orthorhombic FrZnGaF6 [Imma] | r²SCAN | Vzz at the Fr nucleus: -1.60 ×10²¹ V/m² | Fr-site field-gradient asymmetry parameter: 0.26 | Vzz at the Zn nucleus: -3.92 ×10²¹ V/m² | Zn-site field-gradient asymmetry parameter: 0.09 | magnitude of CQ(Zn): 11.6 MHz | highest zero-field quadrupole resonance frequency of the Zn nuclei: 3.46 MHz